Simulation summary

| crystal | case | theory | remark | result |
|---|---|---|---|---|
| (Er, F) co-doped rutile TiO2 with 1 Er replacing Ti and 1 F replacing O in 16 formula units | lowest arrangement found, stress-free, space group Cm | r2SCAN+rVV10 | not checked against measurements; the rutile cell can't hold a distortion that may lower it | average Ti bond length 1.953 angstrom; minimum first-shell bond length R_min of Ti 1.806 angstrom; effective coordination number (ECN) of titanium 5.9; maximum displacement of titanium atoms from their ideal sites 0.21 angstrom; average Er bond length 2.154 angstrom; minimum first-shell bond length R_min of Er 2.121 angstrom |
| lead- and fluorine-doped TiO2 anatase (1 Pb in place of titanium and 2 F in place of oxygen in 16 formula units) | lowest arrangement found, stress-free, space group P-4m2 | r2SCAN+rVV10 | not checked against measurements | average Ti bond length 1.936 angstrom; minimum first-shell bond length R_min of Ti 1.809 angstrom; effective coordination number (ECN) of titanium 5.8; maximum displacement of titanium atoms from their ideal sites 0.23 angstrom; average Pb bond length 2.433 angstrom; minimum first-shell bond length R_min of Pb 2.433 angstrom |